Simulation summary

HfCl4 adsorbed on a full inhibitor layer of diethyl disulfide (bound by Et2S2 → 2 C2H5S*; 2.7 per nm²), less one molecule per cell, on clean (111) surface of copper (A = 1.48 nm² per cell) was studied in r²SCAN+rVV10 (remark: the inhibitors move aside, over an unknown barrier; the reference layer relaxed to a lower form), where its minimum Cl(molecule)–Cu(surface) distance equals 2.49 Å, its d_min(Hf_molecule–S_inhibitor) equals 2.71 Å, its vertical distance of the precursor's Hf above the undisturbed layer's highest heavy atom equals 0.2 Å and its Q_Bader(adsorbate) equals -0.15 e.